Crystal; Space group; Case; Functional; Remark; Result; observed
LaCrS₃ (010) surface; Pnma, No. 62; 7.5 Å film; PBEsol+DMFT; -; "maximum long-time d-shell magnetic moment in the paramagnetic phase 3.090 μ_B; maximum instantaneous local moment of a d shell 3.324 μ_B"; -
Pt₄S₃Se₄Te; Cm, No. 8; neutral Se-on-S antisite defect (site 1 of 3), 24-atom cell; SCAN0; doubtful; "computed largest energy gap near the Fermi level 0.906 eV; computed HOMO-LUMO gap 0.906 eV"; -
Ti₅As₂S; Pbam, No. 55; -; PET-MAD-S 1.6 (machine-learned potential); -; average volume per atom 16 Å3/atom; -
Ca₂Rh₄Sn₃Sb; C222, No. 21; Ga incorporated on the Sn sublattice (4-fold site), 1 in 9; PBEsol; -; DOS near E_F (about ±0.4 eV) 0.503 states/eV per atom; -
RbNa₂AcI₆; R3, No. 146; neutral I monovacancy (3-fold site), 30-atom cell; HSE06; -; "computed largest energy gap near the Fermi level 3.085 eV; computed HOMO-LUMO gap 0.894 eV; M_tot per cell 1 μ_B; maximum atom-resolved spin moment 0.129 μ_B"; -
Hg₂Zn₃Se₅; Cm, No. 8; Ga incorporated on the Zn sublattice (site 1 of 3), 1 in 9; BEEF-vdW; doubtful; substitution energy E_sub 0.7 eV; -
Hf₂VZn (110) surface; P4/mmm, No. 123; 20.8 Å film; PBEsol; doubtful; "avg. NN distance r_NN 2.754 Å; film thickness t from the outermost nuclear positions 18.58 Å; shortest interatomic distance 2.628 Å"; -
AgCuFe2O4; P-6m2; neutral Cu-on-Fe antisite, 32-atom cell; r2SCAN+rVV10; doubtful; "M_tot per cell 33 μ_B; maximum atom-resolved spin moment 4.050 μ_B"; -
Sc₉NbGe₆; P3̄1m, No. 162; far pair; r2SCAN; -; E(pair) − E(isolated defects) -0.318 eV; -
Hf₂ZrCoCu₂Al₃ (110) surface; Amm2, No. 38; 7.5 Å film; PBEsol; -; computed electronic band gap 0.0 eV; -
NaO (sodium peroxide); Cmce, No. 64; (110) surface, 6.4 Å film; HSE06; -; computed minimum vertical band gap 3.252 eV; -
Ag₂CdGeSe₃Te; Cm, No. 8; -; HSE06; -; average volume per atom 28 Å3/atom; -
RhPt2CuAl8; P422; Zn substituting for Al, 1 in 16; PBEsol; -; substitution energy E_sub 0.5 eV; -
Fr₅Br₄I (100) surface; Immm, No. 71; 10.5 Å film; HSE06; -; VBM depth below vacuum 5.7 eV; -
MgCu2SiSe4; Pmn21; Pt substituting for Si, 1 in 4; HSE06; -; "lattice parameter a 7.985 Å; unit-cell parameter b 6.752 Å; c 6.587 Å; average bond length at the dopant site (4 nearest neighbors) 2.424 Å; volume change per atom -0.506 %"; -
Au₃In₄Sn₂; I4̄m2, No. 119; -; vdW-DF; doubtful; DOS near E_F (about ±0.2 eV) 0.327 states/eV per atom; -
Pd₂Al (001) surface; Pnma, No. 62; 7.8 Å film; PBEsol; -; surface energy σ 1.9 J/m^2; -
HgS (mercury sulfide); P4₂/mnm, No. 136; (100) surface, 14.3 Å film; HSE06; -; computed electronic band gap 1.1 eV; bulk HgS (trigonal): band gap = 2.0 eV (approximate value)
MoSSe; Pnnm, No. 58; 2D sheet, 1 layer; HISS+SOC; -; electron affinity 4.0 eV; -
Ti₄CoBi₂; C2/c, No. 15; neutral Bi monovacancy, 28-atom cell; LDA; -; DOS near E_F (about ±0.4 eV) 1.166 states/eV per atom; -
CoNi₂Cu₂Al₅ (110) surface; P4mm, No. 99; 6.1 Å film; r2SCAN; doubtful; DOS near E_F (about ±0.2 eV) 0.373 states/eV per atom; -
GaAl3BAs5; R3m; (11-20) surface, 7.8 Å film; HSE06; -; "avg. NN distance r_NN 2.316 Å; film thickness t from the outermost nuclear positions 6.596 Å; shortest interatomic distance 2.029 Å"; -
Ta₅Fe; P4/mmm, No. 123; -; PBEsol; -; "DOS near E_F (about ±0.2 eV) 0.831 states/eV per atom; spin polarization around the Fermi energy 5.64 %; maximum atom-resolved spin moment 0.805 μ_B"; -
Co4Pt5Ni; P4/mmm; (110) surface, 3.8 Å film; EAM (force field); -; surface energy σ 2.6 J/m^2; -